half-Heusler MgNiBi in F-43m, (110) surface, ending in MgNiBi over MgNiBi
functional: DFT (r2SCAN)
tensile surface stress averaged over directions: 0.9 N/m

Ca2W2N5 in C2/m, dilute Ag solute
functional: DFT (r2SCAN)
remark: it replaces Ca
heat of solution at saturation: 0.68 eV
change of volume: -1.1 Å³ per solute atom

CuAlTeSe in No. 9, Se vacancy defect
functional: r²SCAN with HSE06 band edges
zero phonon line (hole capture at charge -1): 1.18 eV
relaxation energy (hole capture at charge -1): 0.16 eV
mean phonon energy (hole capture at charge -1): 25 meV
lower bound on the Huang Rhys factor (hole capture at charge -1): 6.3
classical barrier to nonradiative capture (hole capture at charge -1): 1.67 eV
emission peak if radiative (hole capture at charge -1): 1.02 eV

okayamalite (Ca2SiB2O7), B vacancy defect
functional: r²SCAN with HSE06 band edges
remark: further charges may be stable
emission width at 300 K (hole capture at charge -3): 0.73 eV

YMo0.25Mn0.75B4 in No. 55, disordered solid solution
functional: DFT (r2SCAN)
volume: 9.9 Å³ per atom

stannite-type Cu2CdSiTe4(001), top layer a half layer of Cu, then 2 Te
functional: r²SCAN+rVV10
calculated gap at face: 0.75 eV

BaAgSeF in No. 129, F vacancy defect
functional: r²SCAN with HSE06 band edges
emission width at 300 K (hole capture at charge 0): 0.38 eV

KNdS2 in R-3m, Nd on K's site
functional: hybrid DFT (HSE06)
remark: further charges may be stable; 4f levels left out
transition level above valence band (+2/+1): 2.90 eV
transition level below conduction band (+2/+1): 0.23 eV
transition level above valence band (+1/0): 3.07 eV
transition level below conduction band (+1/0): 0.06 eV

paralaurionite (lead chloride hydroxide), O vacancy defect
functional: r²SCAN+rVV10 with HSE06 band edges
remark: further charges may be stable
transition level above valence band (+2/0): 1.54 eV
transition level below conduction band (+2/0): 2.24 eV

TaNbS4 in Pm
functional: r²SCAN+rVV10
formation energy: -1.22 eV per atom

trihafnium tetranitride in No. 12, Si on the N site, 4i site at (0.15, 0, 0.34), under the growth conditions most favorable for the defect
functional: r²SCAN with HSE06 band edges
remark: further charges may be stable
formation energy with Fermi level at valence band top (charge +3): -1.26 eV
formation energy with Fermi level at valence band top (charge +2): 0.53 eV
formation energy with Fermi level at valence band top (charge +1): 2.32 eV
formation energy with Fermi level at valence band top (charge 0): 4.20 eV

diantimony trisulfide in No. 2, P on the S site, 2i site at (0.28, 0.43, 0.61)
functional: r²SCAN+rVV10 with HSE06 band edges
zero phonon line (electron capture at charge 0): 1.46 eV
relaxation energy (electron capture at charge 0): 0.52 eV
mean phonon energy (electron capture at charge 0): 20 meV
classical barrier to nonradiative capture (electron capture at charge 0): 0.43 eV
emission peak if radiative (electron capture at charge 0): 0.94 eV
emission width at 300 K (electron capture at charge 0): 0.40 eV

Ba2SrSeO6 in No. 225, N on the O site
functional: r²SCAN with HSE06 band edges
remark: further charges may be stable
transition level above valence band (+2/0): 1.41 eV
transition level below conduction band (+2/0): 3.15 eV
transition level above valence band (0/-1): 2.29 eV
transition level below conduction band (0/-1): 2.27 eV

CaRhIn(001) in No. 62, top layer Ca, then Rh
functional: DFT (r2SCAN)
surface energy: 1.11 J/m²

MgCd2S3 in Cmc21, (310) surface, ending in MgCd2S3 over MgCd2S3
functional: DFT (r2SCAN)
outer atoms move out from slab middle (S): 0.14 Å
outer atoms move out from slab middle (Cd): -0.55 Å
outer atoms move out from slab middle (Mg): -0.49 Å

CaAlB3O7(201) in No. 67, top layer O, then 2 B, a half layer of Ca, 2 O and 2 O, from the bulk band edges
functional: hybrid DFT (HSE06)
ionization potential: 7.50 eV

elemental silicon-I, Sn–F defect pair (Sn(Si)–F(i))
functional: DFT (r2SCAN)
metastable transition level above valence band (+1/0): 0.71 eV
metastable transition level above valence band (0/-1): 0.19 eV

Y5SbTe5(101) in No. 12, top layer Y5SbTe5, then Y5SbTe5
functional: r²SCAN+rVV10
surface energy: 0.60 J/m²

OsSbS(010) in No. 14, top layer SbS, then Os
functional: DFT (r2SCAN)
surface energy: 1.23 J/m²

Sr3Al2NbO9(0001) in No. 164, top layer a half layer of Nb, then SrO3
functional: DFT (r2SCAN)
work function: 7.35 eV

RbAuUSe3(011) in No. 63, top layer Au, then Se
functional: r²SCAN+rVV10
tensile surface stress averaged over directions: 0.2 N/m

UMoC2 in Pnma, (100) surface, ending in UMo over C
functional: DFT (r2SCAN)
tensile surface stress averaged over directions: 0.6 N/m

SrCaZn2F8(112) in No. 82, top layer F, then F and F, from the bulk band edges
functional: DFT (r2SCAN)
ionization potential: 8.95 eV

YNiSb in No. 216, electron self-trapping
functional: DFT (r2SCAN)
remark: no self-trapped carrier was found
trapping energy: 0.00 eV

Nb5GaSb2(110) in No. 140, top layer 2 Nb, then Sb
functional: DFT (r2SCAN)
work function: 3.93 eV

ordered CaIn4.5Ga0.5(100) in No. 123, top layer a half layer of In, then Ca2In3Ga
functional: DFT (r2SCAN)
mean surface energy: 0.52 J/m²
mean tensile surface stress averaged over directions: 0.5 N/m

Tb3CuSiSe7 in No. 173, F on the Se site, 6c site (0.1, 0.58, 0.74), most favorable growth conditions for this defect
functional: r²SCAN with HSE06 band edges
formation energy with Fermi level at valence band top (charge +1): 0.23 eV
formation energy with Fermi level at valence band top (charge -1): 3.72 eV
formation energy with Fermi level at valence band top (charge -2): 6.43 eV
formation energy with Fermi level at valence band top (charge -3): 8.68 eV

ordered Ga0.875Al0.125P in No. 216, O on the P site, reduced coordinates (0.38, 0.38, 0.38), position 16e
functional: r²SCAN with HSE06 band edges
zero phonon line (hole capture at charge 0): 1.17 eV
relaxation energy (hole capture at charge 0): 0.22 eV
mean phonon energy (hole capture at charge 0): 42 meV
classical barrier to nonradiative capture (hole capture at charge 0): 1.01 eV
emission peak if radiative (hole capture at charge 0): 0.94 eV
emission width at 300 K (hole capture at charge 0): 0.28 eV

Sc2SbSe(001) in No. 59, top layer Se, then 2 Sc
functional: DFT (r2SCAN)
work function: 3.65 eV

hafnium molybdate(0001) in No. 164, top layer O, then Mo
functional: r²SCAN+rVV10
surface energy: 0.25 J/m²

BST 50/50(101) in No. 123, top layer a half layer of SrO, then TiO2, from the bulk band edges
functional: DFT (r2SCAN)
ionization potential: 5.47 eV

silver zinc iodide(110) in No. 31, top layer I, then AgI, from the bulk band edges
functional: hybrid DFT (HSE06)
ionization potential: 6.56 eV